First-principles data

an N dangling bond (backed by two Si) with Se in place of the N near the interface of nitrided SiO2 on Si0.75Ge0.25(110) strained to Si (within Si0.75Ge0.25, 0.2 Å from interface no. 2) was studied in HISS (remark: one site in one model; the defect moves or rebonds away from this site; not checked against measurements), where its passivation reaction energy (negative if exothermic) exchanging atoms with trigonal Se and N2 molecules (Fermi level at mid-gap of Si0.75Ge0.25) equals 0.73 eV.
P replacing Si (PSi) in zircon (ZrSiO4) (spin state with total moment 1 μB for defect charge -2 and 0 μB for defect charge -3, metastable form of the defect at charge -2) was studied in r²SCAN (remark: it has rearranged away from the named sites; one charge is never the lowest (negative U); such energies were too low in their lab check), where its vertical photoionization energy (electron release from charge -3) equals 2.38 eV and its vertical emission energy if radiative (hole capture at charge -3) equals 2.86 eV.